SCAN+rVV10 run on monoclinic WCo2 in C2/m finished: average DOS within approximately ±0.2 eV of the Fermi level = 0.983 states/eV per atom
PBEsol run on tetragonal FeCo2Sn in P4/mmm finished: average DOS within approximately ±0.2 eV of the Fermi level = 0.909 states/eV per atom, average vF = 2.493 10⁵ m/s, degree of spin polarisation around EF = -56.89 %, modulus of rigidity (Hill average) = 65.04 GPa, Hill Young's modulus EH = 173.4 GPa, stiffness matrix element C11 = 270.2 GPa
LDA run on CoMn in P3m1, +2.4% biaxial strain in the (10-10) plane, other dimensions held finished: average DOS within approximately ±0.2 eV of the Fermi level = 1.529 states/eV per atom, average vF = 2.302 10⁵ m/s, degree of spin polarisation around EF = -3.03 %, largest atomic spin magnetic moment = 1.198 μ_B
r2SCAN run on WAl2Mo2C5 in R3m finished: average DOS within approximately ±0.2 eV of the Fermi level = 0.355 states/eV per atom
r2SCAN run on B2 PbSe, at 4 gigapascals (remark: doubtful) finished: average DOS within approximately ±0.2 eV of the Fermi level = 0.330 states/eV per atom
AM05 run on trigonal Co2PtNi3 in P3m1, -2.4% (0001) biaxial strain finished: average DOS within approximately ±0.2 eV of the Fermi level = 1.179 states/eV per atom, degree of spin polarisation around EF = -70.52 %, largest atomic spin magnetic moment = 1.717 μ_B
rev-vdW-DF2 run on cubic KRuO3 in Pm-3m finished: average DOS within approximately ±0.2 eV of the Fermi level = 0.791 states/eV per atom
PBEsol run on L12 Pt3In in Pm-3m, uniaxial [110] strain of -0.8% finished: average DOS within approximately ±0.2 eV of the Fermi level = 0.743 states/eV per atom, average vF = 3.984 10⁵ m/s, elastic strain energy = 0.726 meV per atom, applied uniaxial stress (σ > 0 for tension) = -1.873 GPa
r2SCAN run on tetragonal MoRuCo2 in I4/mmm finished: average DOS within approximately ±0.2 eV of the Fermi level = 1.045 states/eV per atom, average vF = 2.692 10⁵ m/s
MS2 run on monoclinic PtPd2NiGe4 in Pm, uniaxial [001] strain of +1.5% finished: average DOS within approximately ±0.2 eV of the Fermi level = 0.307 states/eV per atom
PBEsol run on monoclinic RhCu4Al5 in C2/m, +4.5% (010) biaxial strain finished: average DOS within approximately ±0.2 eV of the Fermi level = 0.293 states/eV per atom, elastic strain energy = 40.34 meV per atom, average in-plane stress (tensile positive) = 9.009 GPa
r2SCAN run on hexagonal MnGa2Al6 in P-62m (remark: doubtful) finished: average DOS within approximately ±0.2 eV of the Fermi level = 0.288 states/eV per atom